DFT results

Formula, Symmetry, Case, Method, ΔEf [eV]
ScVO3, Ibca, "neutral V vacancy, V-rich", r2SCAN+U, 4.15
ZnGaAlSe4, #82, "neutral V(Al) center, aluminum chemical potential at its upper limit", r2SCAN, 5.37